First-principles data

transition-state theory on r2SCAN+rVV10 (no better than guessing on published processes) gives the initial uptake of tricarbonyl(2,3-dimethylbutadiene)ruthenium with no inhibitor on amorphous WO3 with 4.1 OH per nm² (a model of tungsten's native oxide) versus methylated amorphous SiO2 (a model of SiOCH), with 2.8 Si-CH3 and 1.4 OH per nm² (precursor at 10 Pa) (remark: this method missed its lab check on sticking probabilities; first steps on ideal surfaces, not a film's selectivity; one patch of a glass that a learned potential made; the limits are for a further step that takes 1 s or no time; the slab may have a lower form; this approach missed its lab check on selectivity; uptake on SiOCH may be too low; uptake on oxidised W may be too low) a lower limit of the base-10 logarithm of the rate of uptake on oxidised W relative to that on SiOCH at 150 °C of 4.2, a lower limit of the base-10 logarithm of the rate of uptake on oxidised W relative to that on SiOCH at 250 °C of 1.0, a lower limit of the base-10 logarithm of the rate of uptake on oxidised W relative to that on SiOCH at 350 °C of -0.6, a log10 of the oxidized-W/SiOCH uptake rate ratio, upper limit, at 150 °C of 8.9, a log10 of the oxidized-W/SiOCH uptake rate ratio, upper limit, at 250 °C of 9.0 and a log10 of the oxidized-W/SiOCH uptake rate ratio, upper limit, at 350 °C of 9.0.